Computed values

With r2SCAN+rVV10, we obtain for wz-AlN with a cation-site Sb concentration of 16.7% (stress-free, one quasi-random Al40Sb8N48 cell, single domain) a clamped-ion contribution to the piezoelectric constant e33 of -0.58 C/m2, an e33 (internal-strain contribution) of 1.47 C/m2 and a clamped-ion elastic stiffness constant c33 of 417 GPa.
With r2SCAN+rVV10, we obtain for wz-GaN with a cation-site Gd concentration of 8.33% (stress-free, one quasi-random Ga44Gd4N48 cell, single domain) a clamped-ion contribution to the piezoelectric constant e33 of -0.88 C/m2, an e33 (internal-strain contribution) of 1.93 C/m2 and a clamped-ion elastic stiffness constant c33 of 423 GPa.
With r2SCAN+rVV10, we obtain for wz-Al0.67Sc0.33N with a cation-site Y concentration of 8.33% ((0001) film at -1% biaxial strain, one quasi-random Al28Sc16Y4N48 cell, single domain) a clamped-ion contribution to the piezoelectric constant e33 of -0.56 C/m2, an e33 (internal-strain contribution) of 2.84 C/m2 and a clamped-ion elastic stiffness constant c33 of 357 GPa.
With r2SCAN+rVV10, we obtain for wz-AlN with a cation-site La concentration of 16.7% ((0001) film at -1% biaxial strain, one quasi-random Al40La8N48 cell, single domain) a clamped-ion contribution to the piezoelectric constant e33 of -0.69 C/m2, an e33 (internal-strain contribution) of 1.71 C/m2 and a clamped-ion elastic stiffness constant c33 of 413 GPa.